Simulation summary

Crystal	Symmetry	Case	Method	Calculated energy gap [eV]
SnPtS<sub>2</sub>Se<sub>2</sub>	Cm	2D sheet, 4 layers thick	HSE06+D3	0.60